First-principles data

- HfTaGa6 (P4/mmm): r2SCAN+rVV10 bulk modulus B 132 GPa
- Pa$_{3}$SbN$_{4}$ (P4/mmm): r2SCAN meta-GGA bulk modulus B 141 GPa
- Sn$_{3}$Na$_{4}$GeP$_{4}$ (P3m1): r2SCAN+rVV10 bulk modulus B 38 GPa
- ZnFe$_{9}$ (Cmmm): r2SCAN meta-GGA bulk modulus B 165 GPa
- GaNiCa (P4/nmm): r2SCAN meta-GGA bulk modulus B 53 GPa
- CdZnSn2O6 (R3): r2SCAN meta-GGA bulk modulus B 155 GPa
- Zn$_{7}$NiLi$_{24}$P$_{4}$ (P3m1): DFT (PBEsol) bulk modulus B 43 GPa
- Pt$_{5}$Si$_{4}$ (P2$_{1}$/m): DFT-LDA bulk modulus B 202 GPa